r²SCAN predicts that tetragonal Ru₄Al₃B₂ (No. 123) has a resistivity ρa at T = 300 K of 28 micro-ohm cm and a resistivity parallel to c at 300 K of 9.8 micro-ohm cm.
r²SCAN predicts that hexagonal Na₃Ca₃AlP₄ (No. 186) (remark: signs depend on the cell's orientation) has a second harmonic generation (SHG) coefficient d33 of 21.9 pm/V and a second harmonic generation (SHG) coefficient d31 of -11.4 pm/V.
r2SCAN+SOC predicts that holes in Pb2Te3 (C2/c) (remark: The undoped crystal's own electrons and holes change the coefficient by 10 μV/K or more up to 10¹⁸ per cm³ at 300 K, up to 10¹⁹ at 600 K and up to 10²⁰ at 900 K, and the second set's often at heavier doping and lower temperature too. Those values hang on the gap, and on giving electrons and holes the same relaxation time. r2SCAN usually makes a gap too narrow. HSE06 gives these bands a gap of 0.42 eV) has a thermopower at 900 K for a doping level of 1e+18 cm⁻³ of 12 μV K⁻¹, a thermopower at 900 K for a doping level of 1e+19 cm⁻³ of 59 μV K⁻¹, a thermopower at 900 K for a doping level of 1e+20 cm⁻³ of 225 μV K⁻¹ and a thermopower at 900 K for a doping level of 1e+21 cm⁻³ of 102 μV K⁻¹.
r²SCAN predicts that tetragonal YTOS (No. 139) has an E_above_hull of 0.0 meV atom⁻¹, a cohesive energy of 6.63 eV per atom and a density of 4.25 g/cm^3.
r2SCAN+SOC gives holes in SrHfF6 (P21/c) (remark: The holes are so heavy that they may hop rather than move in bands, which the calculation assumes) a thermopower at 600 K for a doping level of 1e+18 cm⁻³ of 898 μV K⁻¹, a thermopower at 600 K for a doping level of 1e+19 cm⁻³ of 700 μV K⁻¹, a thermopower at 600 K for a doping level of 1e+20 cm⁻³ of 502 μV K⁻¹ and a thermopower at 600 K for a doping level of 1e+21 cm⁻³ of 304 μV K⁻¹.
r²SCAN gives orthorhombic BaB₄S₇ (No. 31) (remark: signs depend on the cell's orientation) a linear electro-optic coefficient r33 of 1.49 pm/V, a linear electro-optic coefficient r51 of -1.11 pm/V, a linear electro-optic coefficient r13 of -0.67 pm/V, a linear electro-optic coefficient r23 of -0.67 pm/V and a linear electro-optic coefficient r42 of -0.51 pm/V.
r²SCAN gives hexagonal lithium peroxide a (s11 + s12) at T = 0 K of 4.50 1/TPa, a 0 K compliance matrix element S13 of -0.26 1/TPa and a 0 K compliance matrix element S33 of 5.52 1/TPa.
HSE06+SOC predicts that mobile electrons in stannite-type CuZn₂InS₄ has a thermopower at 600 K for a doping level of 1e+18 cm⁻³ of -373 μV K⁻¹, a thermopower at 600 K for a doping level of 1e+19 cm⁻³ of -187 μV K⁻¹ and a thermopower at 600 K for a doping level of 1e+20 cm⁻³ of -60 μV K⁻¹.
r²SCAN gives tetragonal CuZnRhF₆ (No. 102) (at a temperature of 300 K) a wavenumber below which vibrational modes carry 50% of the heat current of 54 cm⁻¹ and a wavenumber below which vibrational modes carry 90% of the heat current of 146 cm⁻¹.
r2SCAN+rVV10 predicts that spinel Ho₂CdS₄ has an avg. on-site spring constant k of Ho of 148 N/m, an avg. on-site spring constant k of Cd of 84 N/m and an avg. on-site spring constant k of S of 116 N/m.
r2SCAN+rVV10 gives CrGeTe3 (R-3) (at 300 K) an ω at 50% κph accumulation (100 nm grains) of 46 cm⁻¹ and an ω at 90% κph accumulation (100 nm grains) of 78 cm⁻¹.
r²SCAN predicts that tetragonal Cu₂FeSiSe₄ (No. 121) has an rms atomic displacement of copper per Cartesian direction at 0 K of 0.053 Å, an rms atomic displacement of iron per Cartesian direction at 0 K of 0.049 Å, an rms atomic displacement of silicon per Cartesian direction at 0 K of 0.049 Å and an rms atomic displacement of selenium per Cartesian direction at 0 K of 0.042 Å.